Task: estimate the r2SCAN+D4 result for Ge₅As₂Te₈(0001) (P3̄m1, no. 164).
Answer: surface formation energy 0.1 J m⁻²

Q: What does DFT-r2SCAN give for AlInSe₃(010) (Cc, no. 9)?
A: The surface formation energy is 0.4 J m⁻².

Task: estimate the DFT-r2SCAN result for Ni₂Ge(0001) (P6₃/mmc, no. 194) (treated as non-magnetic).
Answer: surface formation energy 1.5 J m⁻²

Task: estimate the DFT-r2SCAN result for the (011) surface of Ba2AgSi3 (Fddd).
Answer: surface formation energy 0.6 J m⁻²

Q: What does DFT-r2SCAN give for the (131) surface of HfZr4N6 (C2/m)?
A: The surface formation energy is 1.3 J m⁻².

Task: estimate the DFT-r2SCAN result for SnGaScCaBaO₃(103) (P4/nmm, no. 129).
Answer: surface formation energy 0.8 J m⁻²

Task: estimate the DFT-r2SCAN result for the (10-1) surface of YZr11N16 (Pm).
Answer: surface formation energy 1.8 J m⁻²

Q: What does DFT-r2SCAN give for Ni₄MnZr(111) (F4̄3m, no. 216)?
A: The surface formation energy is 2.3 J m⁻².

Q: What does DFT-r2SCAN give for the (100) surface of Mn2FeGe (F-43m)?
A: The surface formation energy is 1.6 J m⁻².

Q: What does DFT-r2SCAN give for the (100) surface of NiCu2Zn (P4/mmm) (no spin)?
A: The surface formation energy is 1.9 J m⁻².

Q: What does RPBE give for the (11-20) surface of Pt3B (P6322)?
A: The surface formation energy is 1.1 J m⁻².

Q: What does r2SCAN+rVV10 give for the (20-25) surface of α-Hg (R-3m)?
A: The surface formation energy is 0.5 J m⁻².

Q: What does DFT-r2SCAN give for Sn₂RuSr(112) (Cmcm, no. 63)?
A: The surface formation energy is 0.8 J m⁻².

Task: estimate the DFT-r2SCAN result for Rh₂Ba₃O₉(112̄6) (R3̄c, no. 167).
Answer: surface formation energy 0.6 J m⁻²

Task: estimate the r2SCAN+rVV10 result for the (21-30) surface of K2Ca3Rh9P7 (P-6).
Answer: surface formation energy 1.1 J m⁻²

Q: What does DFT-r2SCAN give for Sn₇Zn₈Mg₈Ge₉AsN₃₁(001) (P1, no. 1)?
A: The surface formation energy is 1.6 J m⁻².

Q: What does DFT-r2SCAN give for Ga₂SiSe(210) (Pna2₁, no. 33)?
A: The surface formation energy is 0.7 J m⁻².

Task: estimate the DFT-r2SCAN result for the (210) surface of BaPbTe2 (Fd-3m).
Answer: surface formation energy 0.3 J m⁻²

Q: What does DFT-r2SCAN give for Al₇CuZr₄(011̄1) (P3̄m1, no. 164)?
A: The surface formation energy is 1.9 J m⁻².

Task: estimate the DFT-r2SCAN result for the (001) surface of Al4SiO8 (C2/m).
Answer: surface formation energy 1.2 J m⁻²

Task: estimate the r2SCAN+rVV10 result for Ba₇KSb₃Te₃(43̄1̄1) (R3, no. 146).
Answer: surface formation energy 0.6 J m⁻²

Task: estimate the DFT-r2SCAN result for Sn₅Ni₅Zr₂Sc₃(150) (Imm2, no. 44) (treated as non-magnetic).
Answer: surface formation energy 1.6 J m⁻²

Task: estimate the DFT-PBEsol result for HfMgN₂(101̄4) (R3̄m, no. 166).
Answer: surface formation energy 1.3 J m⁻²

Q: What does DFT-r2SCAN give for Ru₂Ni₁₃Y₃(001) (Cmmm, no. 65)?
A: The surface formation energy is 2.2 J m⁻².